ScAu₆Zn₆ in Immm was studied in DFT (r2SCAN), where its optical reflectivity R at 450 nm equals 60 %, its optical reflectivity R at 550 nm equals 65 %, its optical reflectivity R at 633 nm equals 70 % and its optical reflectivity R at 650 nm equals 70 %.

PrRhGe₃ in I4mm was studied in DFT (r2SCAN), where its optical reflectivity R at 450 nm equals 53 %, its optical reflectivity R at 550 nm equals 55 %, its optical reflectivity R at 633 nm equals 60 % and its optical reflectivity R at 650 nm equals 61 %.

CaYRhGe₂ in C2/m was studied in DFT (r2SCAN), where its optical reflectivity R at 450 nm equals 46 %, its optical reflectivity R at 550 nm equals 43 %, its optical reflectivity R at 633 nm equals 47 % and its optical reflectivity R at 650 nm equals 47 %.

Within DFT (r2SCAN), Pd₃Au₂B in Immm is found to have an optical reflectivity R at 450 nm of 47 %, an optical reflectivity R at 550 nm of 52 %, an optical reflectivity R at 633 nm of 57 % and an optical reflectivity R at 650 nm of 58 %.

PdGa₂Al₈ in C2/m was studied in DFT (r2SCAN), where its optical reflectivity R at 450 nm equals 83 %, its optical reflectivity R at 550 nm equals 82 %, its optical reflectivity R at 633 nm equals 83 % and its optical reflectivity R at 650 nm equals 83 %.

Ba₂PdIn₄Ga₃ in P4̄m2 was studied in DFT (r2SCAN), where its optical reflectivity R at 450 nm equals 59 %, its optical reflectivity R at 550 nm equals 60 %, its optical reflectivity R at 633 nm equals 62 % and its optical reflectivity R at 650 nm equals 62 %.

Ca₂PtSi₂ in C2/m was studied in DFT (r2SCAN), where its optical reflectivity R at 450 nm equals 36 %, its optical reflectivity R at 550 nm equals 46 %, its optical reflectivity R at 633 nm equals 50 % and its optical reflectivity R at 650 nm equals 50 %.

Within DFT (r2SCAN), YbAgSi in P6̄2m is found to have an optical reflectivity R at 450 nm of 45 %, an optical reflectivity R at 550 nm of 43 %, an optical reflectivity R at 633 nm of 42 % and an optical reflectivity R at 650 nm of 42 %.